Computed values

hydroxyl-terminated bixbyite Y2O3(111) (3.1 bridging OH nm⁻²) with an additional 0.5 HF nm⁻² adsorbed, reaction HF(g) → HF(surface, split or whole), 1.94 nm² cell by rev-vdW-DF2//r2SCAN+rVV10 (remark: not checked against measurements) -> mean reaction energy (from zero up to this coverage) -2.22 eV